HfTi3O8 in C2/m, -1.5% uniaxial strain along [001] by WC → theoretical VBM–CBM gap 1.84 eV
InMnBr3 in R3m by HSEsol (remark: not the ground state) → theoretical VBM–CBM gap 2.47 eV